DFT results

Task: estimate the r²SCAN result for a (010) slab of RuHfSi [Pnma, no. 62] (8.1 Å film).
Answer: mean distance to the nearest neighbour 2.511 Å, distance between the film's outermost nuclei 6.370 Å and shortest distance between two atoms 2.401 Å

Task: estimate the HSE06 result for a (100) slab of ordered Mg0.5Hg0.5Se [Pna21, no. 33] (3.7 Å film).
Answer: mean distance to the nearest neighbour 2.525 Å, distance between the film's outermost nuclei 1.988 Å and shortest distance between two atoms 2.500 Å

Q: What does r²SCAN give for a (110) slab of Au2RhNb2 [Immm, no. 71] (9.3 Å film)?
A: The mean distance to the nearest neighbour is 2.710 Å, the distance between the film's outermost nuclei is 7.320 Å and the shortest distance between two atoms is 2.553 Å.

Q: What does HSE06 give for the (101) surface of AgTlI2 [I4/mcm] (11.1 Å film)?
A: The mean distance to the nearest neighbour is 2.960 Å, the distance between the film's outermost nuclei is 9.712 Å and the shortest distance between two atoms is 2.726 Å.